When GaNb3O9 in C2/c is calculated with DFT-HSE06, the calculated band gap is 4.9 eV.
When TiNb4C4 in I4/m is calculated with DFT-r2SCAN (remark: the magnetic order is undecided), the largest atomic moment is 0.17 μB, the magnetisation is 0.04 T, the size of the spin polarisation at Fermi level is 2 % and the lead of parallel spins over the best other order is -2 meV per magnetic atom.